Computed values

Calculations on the (112̄0) surface of RbCrSe₂ (space group P3̄m1) (thickness t = 7.6 Å) with r²SCAN yield a surface energy γ of 0.5 J m⁻².
With r²SCAN, we obtain for the (1 1 0) surface of HfZr₅Ru₄ (space group P4/mmm) (thickness t = 4.6 Å) a surface energy γ of 1.9 J m⁻².
Calculations on the (1 0 0) surface of NbPt₆Ni₂ (space group C2/m) (thickness t = 22.0 Å) with HSE12s (remark: doubtful: it includes the strain energy of another functional's geometry) yield a surface energy γ of 1.8 J m⁻².
Calculations on the (11-20) surface of MgCd3STe3 (space group P3m1) (8.9 Å film) with mBEEF (remark: doubtful: it includes the strain energy of another functional's geometry) yield a surface energy γ of 0.2 J m⁻².
With rev-vdW-DF2, we obtain for the (0 1 0) surface of Pt₂GeBi (space group Pbcm) (thickness t = 10.9 Å) (remark: doubtful: it includes the strain energy of another functional's geometry) a surface energy γ of 0.9 J m⁻².
Calculations on the (1 1 0) surface of AgTeSe₄ (space group P2/c) (thickness t = 4.0 Å) with WC (remark: doubtful: it includes the strain energy of another functional's geometry) yield a surface energy γ of 0.2 J m⁻².
Calculations on the (10-10) surface of YbCuBi (space group P63mc) (11.9 Å film) with HSE (remark: doubtful: it includes the strain energy of another functional's geometry) yield a surface energy γ of 0.9 J m⁻².
With rMS-RPBEl, we obtain for the (110) surface of MgZrPtPd (space group F-43m) (11.4 Å film) (remark: doubtful: it includes the strain energy of another functional's geometry) a surface energy γ of 1.4 J m⁻².
Calculations on the (100) surface of BaIr2Sn2 (space group P4/nmm) (4.5 Å film) with PET-MAD-S 1.6 (machine-learned potential) yield a surface energy γ of 0.8 J m⁻².
With SCAN+rVV10, we obtain for the (1 0 0) surface of Sn₂HgBi₂ (space group P1̄) (thickness t = 13.2 Å) (remark: doubtful: it includes the strain energy of another functional's geometry) a surface energy γ of 0.6 J m⁻².
With HSE12, we obtain for the (112̄0) surface of FrLuS₂ (space group P6₃/mmc) (thickness t = 9.9 Å) (remark: doubtful: it includes the strain energy of another functional's geometry) a surface energy γ of 0.5 J m⁻².
Calculations on the (1 0 0) surface of La₃Ni₂Ge₂ (space group Immm) (thickness t = 10.6 Å) with PET-OMat-S (machine-learned potential) yield a surface energy γ of 1.0 J m⁻².